{"formula": "hexagonal CuSeCN", "sg": "No. 186", "xc": "r2SCAN, of the electrons alone", "refractive index": 2.133, "Δn": 0.437}
{"formula": "monoclinic Cu₂SiTe₂S", "sg": "No. 9", "xc": "r2SCAN+rVV10", "E_form [eV per atom]": -0.17}
{"formula": "hexagonal YRhSn", "sg": "No. 189", "xc": "linear response in PBEsol", "dimensionless e-ph coupling constant": 0.56}
{"formula": "monoclinic NbBr₄", "sg": "No. 12", "xc": "r2SCAN+D4", "E_form [eV per atom]": -1.07}
{"formula": "TaNbCl8", "sg": "C2", "xc": "r2SCAN+rVV10", "calculated Kane parameter E_p for the transition across the lowest direct bandgap [eV]": 0.01}
{"formula": "CdCN2", "sg": "R-3m", "case": "gap: HSE06, wavelength: 589, thickness: 500", "xc": "r2SCAN with independent particles and HSE06's gap, where absorption reaches 1 per μm", "remark": "by direct transitions alone, 1.14 eV above the indirect gap", "absorption onset (α = 1 μm⁻¹) [eV]": 4.77}
{"formula": "orthorhombic BaCaSi", "sg": "No. 62", "xc": "r2SCAN meta-GGA", "density [g/cm³]": 3.44, "energy relative to competing phases [meV/atom]": -39, "cohesive energy E_c [eV per atom]": 3.46}
{"formula": "orthorhombic Li₂GeTe₂", "sg": "No. 31", "xc": "a learned potential, which relaxed it where DFT didn't", "volume after relaxation with a machine-learning potential only [Å^3/atom]": 23.19, "ML-potential formation energy at its own relaxed geometry [eV per atom]": -0.683, "E_hull (ML potential only, no DFT relaxation) [meV/atom]": 76}
{"formula": "cubic Cs₃BiF₆", "sg": "No. 225", "xc": "HSE06 hybrid DFT", "remark": "without LO-TO splitting", "top zone-centre optical mode [cm⁻¹]": 460}
{"formula": "orthorhombic NiPd₂Te₂", "sg": "No. 72", "xc": "r2SCAN, from the optical spectrum", "plasma frequency of the Drude term [eV]": 3.64}
{"formula": "PbBi2Nb2O9", "sg": "I4/mmm", "xc": "r2SCAN meta-GGA", "minimum CB to CB+1 separation ΔE_min around the CBM [eV]": 0.00, "closest approach in energy of the top valence band to the next lower band around the VBM [eV]": 0.66}
{"formula": "tetragonal K₂PdH₅", "sg": "No. 123", "xc": "r2SCAN+rVV10", "calculated band-gap energy [eV]": 0.00}